DFT results

We ran r²SCAN+rVV10 on the Ba-Rh compound BaRh [R$\bar{3}$m, no. 166] and found that its Ba 5p electron count per atom (filled states) is 6.0, its normalized first moment of the occupied Ba 5p projected density of states about E$_{F}$ is -13.70 eV, its Rh 4d electron count per atom (filled states) is 8.5 and its normalized first moment of the occupied Rh 4d projected density of states about E$_{F}$ is -2.20 eV.